Computed values

amorphous Ga-Zn oxide (Ga:Zn = 2:1), O atom (bonded to 2 Ga and 1 Zn; 3.07 Å from the defect) at an O vacancy holding one H (charge +1; as H on metal; the missing O was bonded to 3 Ga; nearest metals Ga at 1.6 Å, Ga at 2.2 Å, Ga at 2.7 Å, Zn at 3.2 Å and Ga at 3.5 Å)
functional: HSE06 on r2SCAN geometries
remark: such values missed their lab check; a learned potential made the glass
¹⁷O quadrupole coupling constant (C_Q): 5.29 MHz

antipolar orthorhombic (Pbca) Hf0.75Zr0.25O2 with Ga on 6.25% of the cation sites and compensating vacancies on 1.56% of the O sites, stress-free, one quasi-random Hf23Zr7Ga2O63 cell
functional: HSE06 on r2SCAN+rVV10 geometries
remark: not checked against measurements
energy relative to the polar orthorhombic Pca2_1 phase: 2.1 meV per formula unit

N-substituted o-HfO2 (Pca2₁, polar) with N on 3.12% of anion sites and compensating vacancies on 1.56% of O sites, lattice-matched to the (111) plane of the polar phase at +2% biaxial strain, in its own lowest-energy orientation, Hf32O61N2 supercell
functional: r2SCAN+rVV10
Q_Bader(Hf), mean: 2.72 e
Q_Bader(O), mean: -1.37 e
Q_Bader(N), mean: -1.74 e

hydroxylated monoclinic HfO2(-111), with 2.3 terminal OH, 2.3 bridging OH and 2.3 H2O per nm², C atom (in C6H18N3Sn; bonded to 3 H and N; one of 6 alike) of the adsorbed product of the step O-H* + Sn(NMe2)4 → O-Sn(NMe2)3* + HNMe2, coverage 0.76 per nm²
functional: HSE06 ΔSCF on r2SCAN+rVV10 geometries
remark: its lab check passed, but had no case like this; the product may have lower forms
BE(C 1s) relative to E_vac of the surface prior to adsorption (single-line experimental calibration): 289.88 eV

HfC (Fm-3m), substitutional Na impurity at the Hf site, Δμi ≤ 0 and vacancy E_f ≥ 0 as the only bounds on the rich limits, no limits from other compounds
functional: PBEsol on r2SCAN geometries
remark: not checked against measurements
defect formation energy of dissolved Na, Hf-rich chemical potentials, bulk Na reference: 6.71 eV
defect formation energy of dissolved Na, C-rich chemical potentials, bulk Na reference: 5.49 eV

bare Ir(111) surface, band of the O-H stretch of OH bonded to two Ir (one mode per cell) at the reacting site before the step OH* → O* + H* (earlier: OH is adsorbed alone), 1.0 nm² surface cell
functional: r2SCAN+rVV10
d_avg of the bonds involved in the stretching mode: 0.971 angstrom
Cartesian force constant of the bonded pair projected onto the bond axis: 45.8 eV/Å²

gas-phase dissociative electron attachment e⁻ + WOCl4(NCMe) → WOCl3(NCMe)⁻ (rearranged) + Cl, NCMe: acetonitrile
functional: PBE0-D3(BJ)//ωB97X-D3(BJ)
remark: not checked against measurements
reaction threshold energy from thermochemistry at 0 K: -0.09 eV

alpha-quartz SiO2 (P3221), F on O's site next to a vacancy of O, net spin 1 μB at charge 0 and 0 μB at charge -1, in a metastable form at charge 0
functional: HISS
remark: it has rearranged away from the named sites; such values missed their lab check
reorganization energy in charge state 0, from the optimized geometry of charge state -1: 2.68 eV
reorganization energy in charge state -1, from the optimized geometry of charge state 0: 3.59 eV